DFT results

transition-state theory on r2SCAN+rVV10 with PBEsol's prefactor gives isolated Ag(ads) at step B (triangular microfacet) of Pd(111) (remark: this method missed its lab check on barriers; the slab's magnetism may be an artefact) a jump rate per path parallel to the step at its foot, 25 °C of 830000 s⁻¹, a jump rate per path parallel to the step at its foot, 100 °C of 1.6e+07 s⁻¹, a jump rate per path parallel to the step at its foot, 250 °C of 4.4e+08 s⁻¹ and a jump rate per path parallel to the step at its foot, 400 °C of 2.8e+09 s⁻¹.

transition-state theory on r2SCAN+rVV10 predicts that a single Zn atom adsorbed at an A-type, square-microfaceted step of Cu(111) (remark: this method missed its lab check on barriers) has a jump rate per path parallel to the step at its foot, 25 °C of 6.7e+07 s⁻¹, a jump rate per path parallel to the step at its foot, 100 °C of 5.9e+08 s⁻¹, a jump rate per path parallel to the step at its foot, 250 °C of 7.2e+09 s⁻¹ and a jump rate per path parallel to the step at its foot, 400 °C of 2.9e+10 s⁻¹.

transition-state theory on r2SCAN+rVV10 predicts that a W monomer at a close-packed step on Pt(100) (remark: this method missed its lab check on barriers; the adatom is metastable, as it's lower once it enters or rearranges the surface; the prefactor is assumed, and may be tenfold off) has a jump rate per path parallel to the step at its foot, 25 °C of 2.1e-08 s⁻¹, a jump rate per path parallel to the step at its foot, 100 °C of 0.00024 s⁻¹, a jump rate per path parallel to the step at its foot, 250 °C of 10 s⁻¹ and a jump rate per path parallel to the step at its foot, 400 °C of 3800 s⁻¹.

transition-state theory on r2SCAN+rVV10 predicts that an Al monomer at a close-packed step on Ir(100) (remark: this method missed its lab check on barriers) has a jump rate per path parallel to the step at its foot, 25 °C of 0.25 s⁻¹, a jump rate per path parallel to the step at its foot, 100 °C of 130 s⁻¹, a jump rate per path parallel to the step at its foot, 250 °C of 160000 s⁻¹ and a jump rate per path parallel to the step at its foot, 400 °C of 8.3e+06 s⁻¹.